Computed values

compound & symmetry & method & result & observed \\
\hline
Be$_{2}$Ge$_{5}$N$_{8}$ & Pmn2$_{1}$ & r2SCAN meta-GGA & mass density 5.22 g/cm^3; energy above the lowest-energy combination of other phases 69 meV per atom; energy of cohesion 4.77 eV/atom & - \\
Co$_{2}$Fe & P$\bar{3}$m1 & r2SCAN meta-GGA & mass density 8.59 g/cm^3; energy above the lowest-energy combination of other phases 22 meV per atom; energy of cohesion 4.81 eV/atom; electronic DOS g(E$_{F}$) 0.81 per eV per atom & - \\
Ga$_{3}$Co$_{2}$Mn$_{5}$V$_{2}$ & I$\bar{4}$m2 & r2SCAN meta-GGA & mass density 7.56 g/cm^3; energy of cohesion 3.86 eV/atom; electronic DOS g(E$_{F}$) 0.485 per eV per atom & - \\
Ge$_{9}$O$_{3}$N$_{10}$ & P2$_{1}$/m & r2SCAN meta-GGA & mass density 4.13 g/cm^3; energy above the lowest-energy combination of other phases 28 meV per atom; energy of cohesion 4.62 eV/atom & - \\
Be$_{4}$MgSe$_{5}$ & P2$_{1}$ & r2SCAN+rVV10 & mass density 4.05 g/cm^3; energy above the lowest-energy combination of other phases 40 meV per atom; energy of cohesion 4.10 eV/atom & - \\
Ti$_{3}$P$_{2}$Se & P6$_{3}$/mmc & r2SCAN meta-GGA & mass density 4.85 g/cm^3; energy above the lowest-energy combination of other phases 65 meV per atom; energy of cohesion 5.15 eV/atom; electronic DOS g(E$_{F}$) 0.66 per eV per atom & - \\
Bi$_{4}$Hf$_{3}$CsTe & P6/mmm & r2SCAN meta-GGA & mass density 8.89 g/cm^3; energy above the lowest-energy combination of other phases 56 meV per atom; energy of cohesion 3.89 eV/atom; electronic DOS g(E$_{F}$) 0.45 per eV per atom & - \\
ScRbF$_{3}$ & R$\bar{3}$m & r2SCAN meta-GGA & mass density 3.86 g/cm^3; energy above the lowest-energy combination of other phases 186 meV per atom; energy of cohesion 4.83 eV/atom & - \\
WLiO$_{2}$ & C2/c & r2SCAN+U & mass density 9.39 g/cm^3; energy above the lowest-energy combination of other phases 247 meV per atom & - \\
Lu$_{2}$Pb$_{2}$O$_{5}$ & P$\bar{4}$m2 & r2SCAN meta-GGA & mass density 8.96 g/cm^3; energy above the lowest-energy combination of other phases 177 meV per atom; energy of cohesion 5.69 eV/atom & - \\
SnMgScLi$_{2}$Sb & P3m1 & HSE06 hybrid DFT & mass density 4.29 g/cm^3; energy above the lowest-energy combination of other phases 50 meV per atom & - \\
PdNiO$_{2}$ & R$\bar{3}$m & r2SCAN meta-GGA & mass density 7.67 g/cm^3; energy above the lowest-energy combination of other phases -20 meV per atom; energy of cohesion 4.51 eV/atom; electronic DOS g(E$_{F}$) 0.39 per eV per atom & - \\
NbSeBr$_{3}$ & P2/c & r2SCAN+rVV10 & mass density 4.83 g/cm^3; energy above the lowest-energy combination of other phases -2 meV per atom; energy of cohesion 3.77 eV/atom & - \\
Pt$_{4}$La$_{3}$ & R$\bar{3}$ & r2SCAN meta-GGA & mass density 12.19 g/cm^3; energy above the lowest-energy combination of other phases -5 meV per atom; energy of cohesion 6.16 eV/atom; electronic DOS g(E$_{F}$) 0.47 per eV per atom & - \\
ordered K$_{1.5}$Na$_{1.5}$Bi & P$\bar{3}$m1 & r2SCAN+rVV10 & mass density 3.45 g/cm^3; energy above the lowest-energy combination of other phases 13 meV per atom; energy of cohesion 1.93 eV/atom & - \\
TaHf$_{4}$N$_{4}$ & I4/m & r2SCAN meta-GGA & mass density 14.04 g/cm^3; energy above the lowest-energy combination of other phases 74 meV per atom; energy of cohesion 7.47 eV/atom; electronic DOS g(E$_{F}$) 0.27 per eV per atom & - \\
SrPoSe$_{3}$ & Pnma & vdW-DF-cx & mass density 6.07 g/cm^3; energy above the lowest-energy combination of other phases 106 meV per atom & - \\
CuAsTe$_{2}$ & Cc & r2SCAN+rVV10 & mass density 5.92 g/cm^3; energy of cohesion 2.99 eV/atom & - \\
W$_{2}$Ta & P4$_{2}$/mmc & r2SCAN meta-GGA & mass density 18.11 g/cm^3; energy of cohesion 7.91 eV/atom; electronic DOS g(E$_{F}$) 0.739 per eV per atom & - \\
Ti2C & P42/mnm & r2SCAN meta-GGA & mass density 4.54 g/cm^3; energy above the lowest-energy combination of other phases 20 meV per atom; energy of cohesion 6.39 eV/atom; electronic DOS g(E$_{F}$) 0.62 per eV per atom & - \\
LiNi2Al4 & R-3m & DFT (PBEsol) & mass density 4.10 g/cm^3; electronic DOS g(E$_{F}$) 0.35 per eV per atom & - \\
ordered InSe$_{0.5}$S$_{0.5}$ & P2$_{1}$2$_{1}$2$_{1}$ & r2SCAN+rVV10 & mass density 5.58 g/cm^3; energy above the lowest-energy combination of other phases 20 meV per atom; energy of cohesion 3.41 eV/atom & - \\
LaAgOTe & P4/nmm & r2SCAN meta-GGA & mass density 7.23 g/cm^3; energy above the lowest-energy combination of other phases -9 meV per atom; energy of cohesion 5.09 eV/atom & - \\
wurtzstannite silver zinc tin sulfide & - & r2SCAN+rVV10 & mass density 4.85 g/cm^3; energy above the lowest-energy combination of other phases 18 meV per atom; energy of cohesion 3.45 eV/atom & Ag2ZnSnS4 (pirquitasite, I-4): density = 4.822 g/cm³ (calculated from X-ray cell, X-ray diffraction) \\
AlCd$_{2}$CuTe$_{4}$ & I$\bar{4}$2m & r2SCAN+rVV10 & mass density 5.60 g/cm^3; energy above the lowest-energy combination of other phases 14 meV per atom; energy of cohesion 3.01 eV/atom & - \\
CuCoSe2S2 & P21/c & r2SCAN meta-GGA & mass density 5.80 g/cm^3; energy above the lowest-energy combination of other phases 82 meV per atom; energy of cohesion 3.52 eV/atom; electronic DOS g(E$_{F}$) 0.27 per eV per atom & - \\
VCrGaO$_{4}$Cl & C2/m & r2SCAN+U & mass density 4.36 g/cm^3; energy above the lowest-energy combination of other phases 29 meV per atom & - \\
Heusler SnTiFe$_{2}$ & - & r2SCAN+rVV10 & mass density 8.11 g/cm^3; energy above the lowest-energy combination of other phases 60 meV per atom; energy of cohesion 4.70 eV/atom; electronic DOS g(E$_{F}$) 0.56 per eV per atom & - \\
Pd$_{3}$K$_{4}$Cs$_{2}$C$_{6}$ & P31m & r2SCAN meta-GGA & mass density 3.48 g/cm^3; energy above the lowest-energy combination of other phases 17 meV per atom; energy of cohesion 4.23 eV/atom & - \\
YZr2Co2NiSb3 & Imm2 & r2SCAN meta-GGA & mass density 7.73 g/cm^3; energy above the lowest-energy combination of other phases 29 meV per atom; energy of cohesion 4.95 eV/atom & - \\
CoCs$_{2}$TeO$_{6}$ & P$\bar{3}$m1 & r2SCAN+U & mass density 4.95 g/cm^3; energy above the lowest-energy combination of other phases 41 meV per atom & - \\
CrGaMgO$_{4}$ & P4$_{1}$22 & r2SCAN+U & mass density 4.93 g/cm^3; energy above the lowest-energy combination of other phases -10 meV per atom & - \\